formula & space group & method & remark & formation energy [eV per atom] \\
\hline
La$_{4}$RuAg$_{3}$ & #25 & TM & doubtful: it includes the strain energy of another functional's geometry & -0.15 \\